Q: What does r2SCAN+rVV10 give for Ca2Mg3InZn4 (C222, orthorhombic) (remark: doubtful: it includes the strain energy of another functional's geometry)?
A: The mixing enthalpy with respect to I4/mmm CaMg2Zn2 and I4/mmm CaIn2Zn2 is -16.94 meV/atom.